At the rev-vdW-DF2 level, Ni(CH2CHCH) adsorbed on (110)-oriented, Al/Ni-terminated NiAl after predeposition of 12.8 Al atoms per nm² (0.94 nm² cell) shows a work function change on adsorption of -0.31 eV and a highest harmonic wavenumber of the adsorbate of 2981 cm-1.